Computed values

We ran DFT-r2SCAN on CdCN2 (No. 166) and found that its shear modulus is 24 GPa and its Young's modulus is 66 GPa.
We ran DFT-r2SCAN on GaMnO3 (No. 2) and found that its shear modulus is 63 GPa and its Young's modulus is 166 GPa.
When Tl2WO6 (P2/c) is calculated with DFT-r2SCAN, the shear modulus is 34 GPa and the Young's modulus is 92 GPa.
We ran DFT-r2SCAN on Mn2GeO6 (No. 51) and found that its shear modulus is 131 GPa and its Young's modulus is 335 GPa.
We ran r2SCAN+rVV10 on Tl2YScTe4 (R-3m) and found that its shear modulus is 23 GPa and its Young's modulus is 57 GPa.
We ran DFT-PBEsol on Nb4TaS4 (No. 87) and found that its shear modulus is 72 GPa and its Young's modulus is 187 GPa.
When TiNa2As2 (No. 72) is calculated with r2SCAN+rVV10, the shear modulus is 11 GPa and the Young's modulus is 29 GPa.
We ran r2SCAN+rVV10 on AlFe2N3 (No. 156) and found that its shear modulus is 79 GPa and its Young's modulus is 208 GPa.
We ran r2SCAN+D4 on Lu2YC (P-3m1) and found that its shear modulus is 39 GPa and its Young's modulus is 97 GPa.
We ran DFT-r2SCAN on NaSc7Ta4WC9F6 (Cm) and found that its shear modulus is 67 GPa and its Young's modulus is 161 GPa.
When ZnCs2Te2 (No. 72) is calculated with DFT-r2SCAN, the shear modulus is 6 GPa and the Young's modulus is 16 GPa.
When La2Sr29O32 (No. 12) is calculated with DFT-r2SCAN, the shear modulus is 56 GPa and the Young's modulus is 140 GPa.